Simulation summary

| Formula | Symmetry | System | Functional | Remark | Result |
|---|---|---|---|---|---|
| SbOBr₂I | C2/m, #12 | - | rev-vdW-DF2 | - | mean distance from the Sb site to its 2 nearest neighbours 1.981 Å |
| BaSnHf₂O₆ | Fm3̄m, #225 | - | r²SCAN+rVV10 | - | computed smallest direct gap 3.195 eV |
| Ba₃ZnSe₄ | R3̄c, #167 | - | AM05 | - | hole mass (harmonic mean over directions) 0.520 m_e |
| LuCo3CuC | P6/mmm | - | DFT-PBEsol | - | volume 11.5 Å³/atom |
| ScTiP2 | R-3m | - | MACE-MPA-0 (machine-learned potential) | - | elastic constant C44 123.5 GPa; Poisson's ratio (Hill average) 0.193; longitudinal speed of sound in a polycrystal 8.039 km/s; transverse speed of sound in a polycrystal 4.960 km/s; elastic Debye temperature 637.3 K |
| Rb₂AgLaCl₆ | Fm3̄m, #225 | +1.5% biaxial strain in the (110) plane | DFT-PBEsol | - | energy relative to the unstrained cell 0.246 meV/atom; mean in-plane stress, positive in tension 0.231 GPa |
| Ba₃FeSn₂O₉ | P3̄m1, #164 | at 10 GPa | MS1 | doubtful: the cell isn't fully relaxed | volume 12.8 Å³/atom |
| Si₂CN₄ | Aea2, #41 | +1% uniaxial strain along [010] | DFT-HSE06 | - | computed smallest direct gap 5.833 eV; energy relative to the unstrained cell 1.564 meV/atom; uniaxial stress, positive in tension 3.845 GPa |
| SnPtO₄ | Cmmm, #65 | -1.5% biaxial strain in the (100) plane | r²SCAN+D3(BJ) | - | volume 11.1 Å³/atom |
| NiCr₂TiO₆ | R3, #146 | - | DFT-r2SCAN | doubtful | mean electron mass 4.01 m_e |
| In₆P₄AsSb | P3m1, #156 | -1% biaxial strain in the (0001) plane | DFT-r2SCAN | - | energy relative to the unstrained cell 2.331 meV/atom; mean in-plane stress, positive in tension -1.338 GPa |
| monoclinic CoGe | C2/m | - | PET-OMat-S (machine-learned potential) | - | energy of formation -0.22 eV/atom |
| K₄InBrCl₄ | Cm, #8 | - | B3PW91 | - | computed band gap 4.53 eV |
| VTaNbN₃ | P3m1, #156 | - | DFT-r2SCAN | - | density of states within about 0.2 eV of the Fermi level 0.579 states/eV per atom |
| C₄H₅N₃Se | P1̄, #2 | at 3 GPa | HSE06+D3 | - | volume 9.6 Å³/atom |
| LaTeSe₂O | P4/nmm, #129 | +1.5% biaxial strain in the (001) plane | DFT-HSE06 | - | computed band gap 0.00 eV |
| SmHfSi | I4/mmm | - | DFT-PBEsol | - | volume 22.7 Å³/atom |
| α-Ga2O3 | R-3c | - | vdW-DF3-opt2 | - | hole mass (harmonic mean over directions) 1.399 m_e |
| vacancy-ordered double perovskite cesium hexabromotellurate | - | +0.75% uniaxial strain along [001] | MGGAC | - | computed smallest direct gap 2.893 eV |
| La₃YSc₂O₉ | P3m1, #156 | on the lattice of La3YLu2O9 | DFT-HSE06 | - | computed smallest direct gap 5.061 eV; hole mass (harmonic mean over directions) 4.011 m_e |
| V₁₀CuAu | C2/m, #12 | +1.5% shear strain between [010] and [100] | DFT-HSE06 | - | density of states within about 0.4 eV of the Fermi level 0.662 states/eV per atom; energy relative to the unstrained cell 0.602 meV/atom; shear stress 0.987 GPa |
| CuGaCl3Br | P1 | - | DFT-HSE06 | - | computed band gap 3.76 eV |
| HfTi₂SiC₄ | P3m1, #156 | - | DFT-PBEsol | - | volume 12.8 Å³/atom |
| KBiSSe | R3m, #160 | R3m order with 50% unlike pairs | PET-OMAD-S+D3(BJ) (machine-learned potential) | - | volume 26.8 Å³/atom |
| Cd₂WMoN₄ | P6̄m2, #187 | - | DFT-PBEsol | - | density of states within about 0.2 eV of the Fermi level 0.123 states/eV per atom |
| WPtNi₆ | P4/mmm, #123 | - | EAM (force field) | - | elastic constant C44 124.1 GPa; Poisson's ratio (Hill average) 0.380; longitudinal speed of sound in a polycrystal 4.671 km/s; transverse speed of sound in a polycrystal 2.056 km/s; elastic Debye temperature 305.7 K |
| VPt₃Se₄Te₄ | P3m1, #156 | spins ferromagnetic | DFT (LDA) | - | net moment 0.11 μB/atom |
| TiSn2PtSe8 | P2/m | - | PET-OMat-S+D3(BJ) (machine-learned potential) | doubtful: it relaxed to a cell whose proportions differ from the given one's by over 8% | bulk modulus 43 GPa |
| CsSrCO3F | P-6m2 | -1% biaxial strain in the (11-20) plane | DFT (LDA) | - | mean electron mass 0.49 m_e |
| Sc3GaAl4N8 | Cm | +1% biaxial strain in the (010) plane | DFT-HSE06 | - | lattice constant a 21.25 Å; lattice constant b 3.240 Å; lattice constant c 5.811 Å; density 3.663 g/cm³; mean distance to the nearest neighbour 1.939 Å; shortest distance from Ga to its first shell of neighbours 1.923 Å |
| Na3LuCl6 | R-3 | - | PET-OMAD-S+D3(BJ) (machine-learned potential) | without LO-TO splitting | top optical phonon 267 cm-1 |
| ordered GaSe₀.₅S₀.₅ | P2₁/m, #11 | - | MS-PBEl | - | mean electron mass 0.19 m_e |